Calculated properties

formula, space group, method, remark, B/G ratio, longitudinal speed of sound [km s⁻¹], speed of sound (transverse waves) [km s⁻¹], average sound speed v_avg [km s⁻¹], T_Debye [K], minimum lattice thermal conductivity [W m⁻¹ K⁻¹]
Pd5Ge, Cmmm, r²SCAN, "metallic, and in good metals electrons carry most of the heat", 5.27, 4.43, 1.72, 1.95, 237, 0.73
Sc10Ga3Bi3, "P-62m, hexagonal", r²SCAN, "metallic, and in good metals electrons carry most of the heat", 1.43, 4.96, 2.98, 3.30, 347, 0.76
C12H16Cl4N2Pd, C2/m, r2SCAN+rVV10, -, 3.19, 3.31, 1.56, 1.75, 233, 0.71
Rb2Se3, "Cmc2_1, orthorhombic", r2SCAN+rVV10, -, 1.75, 2.75, 1.56, 1.74, 161, 0.32